[a hydrogen-like model (on r²SCAN's band mass)] NaB3 (No. 127), Mg(Na) center (remark: a hydrogen-like estimate): dopant donor level below the CBM = 0.09 eV, depth of the defect's deepest level from the nearer band edge = 0.09 eV
[r²SCAN, against HSE06's band edges] ThK2Te3 (No. 12), I(Te) center: dopant donor level below the CBM = 0.46 eV, depth of the defect's deepest level from the nearer band edge = 0.46 eV
[r²SCAN, against HSE06's band edges] ThTl2Te3 (No. 12), I(Te) center: dopant donor level below the CBM = 0.34 eV, depth of the defect's deepest level from the nearer band edge = 0.34 eV
[a hydrogen-like model (on r²SCAN's band mass)] 4H-SiC (P63mc), P on Si's site (remark: a hydrogen-like estimate): dopant donor level below the CBM = 0.05 eV, depth of the defect's deepest level from the nearer band edge = 0.05 eV
[a hydrogen-like model (on r²SCAN's band mass)] ThTl4Te4 (No. 12), I(Te) center (remark: a hydrogen-like estimate): dopant donor level below the CBM = 0.01 eV, depth of the defect's deepest level from the nearer band edge = 0.01 eV